DFT-r2SCAN run on NiAl (Pm-3m), slip by [001] on (110), under 3% compressive strain along the plane's normal, counting the work against that constant stress (remark: not checked against measurements) finished: γus (normal and lateral relaxation) = 964 mJ/m², fraction of the full slip at which the generalized stacking fault energy peaks, also relaxed laterally = 0.72
HSE06 on r2SCAN geometries run on MgO (Fm-3m), 1/2[1-10](110) slip (remark: not checked against measurements) finished: unstable stacking fault energy γ_usf with relaxation only normal to the slip plane = 1062 mJ/m²
HSE06 on r2SCAN geometries run on AlAs (F-43m), slip by 1/6[11-2] on (111), in the glide set, with 2×10²⁰ free holes per cm³ (remark: not checked against measurements) finished: unstable stacking fault energy γ_usf with relaxation only normal to the slip plane = 1248 mJ/m², generalised stacking fault energy at complete slip, with relaxation restricted to the normal direction = 21.3 mJ/m²
LDA on r2SCAN geometries run on GaAs (F-43m), 1/2[1-10](111) slip, shuffle set, 3% compressive strain normal to the slip plane, including work against the constant normal stress (remark: not checked against measurements) finished: γus (normal and lateral relaxation) = 1057 mJ/m²